Computed values

According to DFT-PBE, Sr2TiZrO6 [P4/mmm] (remark: doubtful: it includes the strain energy of another functional's geometry) has a formation enthalpy of -3.17 eV atom⁻¹.